Simulation summary

HSE06 gives Hf replacing Ga near the interface of an amorphous Al2O3 layer on amorphous InGaZnO4 (a-InGaZnO4 side of interface 1, d = 3.8 Å) (remark: one site in one model; shallow levels aren't counted; includes a wider rearrangement of the stack) an equilibrium charge state over the entire bandgap of amorphous InGaZnO4 of 1 e.
r²SCAN gives Al_Ga with added H near the a-SiO2/a-InGaZnO4 interface (a-InGaZnO4 side of interface 1, d = 2.6 Å) (remark: one site in one model; shallow levels aren't counted) an equilibrium charge state over the entire bandgap of amorphous InGaZnO4 of 1 e.